Crystal & Symmetry & Theory & Computed band gap [eV] \\
\hline
RaLa$_{3}$Ni$_{2}$O$_{8}$ & Amm2 & r2SCAN+U & 0.47 \\
NaCu$_{3}$F$_{7}$ & C2/c & r2SCAN meta-GGA & 1.44 \\
K2Li4UO6 & P-3m1 & r2SCAN meta-GGA & 2.40 \\
Rb$_{3}$CdBr$_{5}$ & I4/mcm & r2SCAN+rVV10 & 3.42 \\
C6H15SSb & P31c & HSE06 hybrid DFT & 4.92 \\
Tl$_{2}$NiBr$_{5}$ & I4mm & HSE06 hybrid DFT & 0.49 \\
CoNi$_{2}$ & C2/m & r2SCAN meta-GGA & 0.00 \\
Rb$_{2}$Al$_{2}$P$_{2}$O & C2/m & HSE06 hybrid DFT & 2.88 \\